First-principles data

A Ga atom (bonded to 4 O at 1.82 to 1.88 Å) (the higher in coupling of 2 such) in low-density a-InGaZnO₄ model with ρ = 4.75 g·cm⁻³ (melt-quench model no. 7, without defects) was studied in r2SCAN with semicore states (remark: such values missed their lab check; a learned potential made the glass), where its ⁷¹Ga C_Q equals 14.6 MHz.